1. (100)-oriented ZnCl2 surface (space group Pna21, #33), film thickness 12.8 Å: DFT (PBEsol) ionization potential 7.1 eV
2. (11-20)-oriented PbSnSe2 surface (space group R-3m, #166), film thickness 4.3 Å: DFT (PBE) ionization potential 4.7 eV
3. K2CdSiSe4 (space group I-4), (100) surface, 11.3 Å film: DFT (PBE) ionization potential 5.3 eV
4. (001)-oriented NaBH4 surface (space group P42/nmc, #137), film thickness 14.5 Å: DFT-LDA ionization potential 6.9 eV
5. (110)-oriented zincblende GaP surface, film thickness 7.8 Å: PBEsol+D3(BJ) ionization potential 5.4 eV [measured: ionisation energy = 5.98 eV (single crystal, (110) face, 1x1 surface)]
6. Hg3ZnSe2Te2 (space group Cm), (010) surface, 8.7 Å film: WC ionization potential 5.1 eV
7. CdTe, (110) surface slab, roughly 9 Å in thickness, outermost Te sites occupied by S: PBEsol+D3(BJ) ionization potential 5.5 eV
8. (11-20)-oriented Tl3Cl2I surface (space group P-6m2, #187), film thickness 4.6 Å: DFT-LDA ionization potential 5.7 eV
9. CuCrAsBr (space group R3m), (11-20) surface, 3.7 Å film: DFT (PBE) ionization potential 5.1 eV
10. (010)-oriented SnGeS2 surface (space group Cm, #8), film thickness 5.9 Å: revPBE ionization potential 4.2 eV
11. (001)-oriented SiSn surface (space group Pmma, #51), slab thickness 18.3 Å, H-passivated: DFT (PBE) ionization potential 4.2 eV
12. (100)-oriented HfO2 surface (space group P42/nmc, #137), film thickness 3.6 Å: DFT (PBEsol) ionization potential 6.1 eV
13. α-quartz SiO2 (space group P3221), (0001) surface, 5.5 Å film: DFT-LDA ionization potential 8.6 eV [measured: SiO2 (amorphous): ionisation energy = 9.4 eV]
14. (110)-oriented HfZrO4 surface (space group I41/a, #88), film thickness 5.3 Å: DFT-LDA ionization potential 5.4 eV
15. (110)-oriented TiCoBi surface (space group F-43m, #216), film thickness 8.4 Å: DFT (PBEsol) ionization potential 4.3 eV
16. WSTe (space group P-3m1, #164), two-dimensional (2D) nanosheet, 5L: DFT (PBE) (remark: doubtful) ionization potential 4.9 eV
17. (11-20)-oriented Ga2AlP2As surface (space group P3m1, #156), film thickness 3.9 Å: r²SCAN+D3(BJ)-ATM ionization potential 5.9 eV
18. BeCl2 (space group P-3m1, #164), two-dimensional (2D) nanosheet, 1-layer slab: HSE06 hybrid DFT ionization potential 8.5 eV
19. (11-20)-oriented CdZnO2 surface (space group P3m1, #156), film thickness 6.8 Å: DFT (PBEsol) ionization potential 5.9 eV
20. WSSe, two-dimensional (2D) nanosheet: DFT (PBEsol) (remark: doubtful) ionization potential 5.1 eV
21. In2O3, (0001) surface slab, roughly 10 Å in thickness, outermost In sites occupied by Y: PBE0@PBE ionization potential 5.3 eV
22. Mo4Se7S, neutral Se-site vacancy (V_{Se}) (site 1 of 3) in a sheet, 36 atoms/cell: r2SCAN meta-GGA (remark: doubtful) ionization potential 5.5 eV
23. (010)-oriented Cd5SeTe4 surface (space group R3m, #160), film thickness 9.3 Å: DFT (PBEsol) ionization potential 5.4 eV
24. (11-20)-oriented SrBi2O6 surface (space group P-31m, #162), film thickness 5.6 Å: DFT-LDA ionization potential 7.2 eV